First-principles data

With DFT-r2SCAN, we obtain for orthorhombic Re2O7 (space group Cmc2_1, orthorhombic) a G-modulus of 19 GPa and an elastic modulus of 46 GPa.